Calculated properties

Formula & Space group & Functional & Theoretical gap between filled and empty levels [eV] & Largest spin moment on one atom [μB] \\
\hline
FrK$_2$CrO$_4$ & I$\bar{4}$2m & HSE06 & 2.194 & 0.957 \\